Simulation summary

| crystal | case | method | remark | electronic adsorption energy ΔE$_{ads}$, exothermic negative [eV] |
|---|---|---|---|---|
| HfF$_4$ adsorbed on amorphous SiO$_2$ functionalized with Si-CH$_3$ groups at 4.1 per nm² | adsorbed without dissociation, 0.69/nm² | r2SCAN+rVV10 | not checked against measurements; one small patch, and a learned potential made the glass | -1.01 |